Computed values

HSE06 ΔSCF on r2SCAN+rVV10 geometries gives a Hf atom (in C6H18HfN3; bonded to 3 N, and to 3 O of the surface) of the adsorbed product of the step O-H* + Hf(NMe2)4 → O-Hf(NMe2)3* + HNMe2 on hydroxylated (001) surface of monoclinic HfO₂ with 7.6 bridging OH groups per nm² (coverage 0.95 per nm²) (remark: not checked against measurements; the product may have lower forms; less sure for a transition metal in a compound) a Hf 4f7/2 binding energy shift relative to Hf bonded to 4 N in gas-phase Hf(NMe2)4 of 0.38 eV.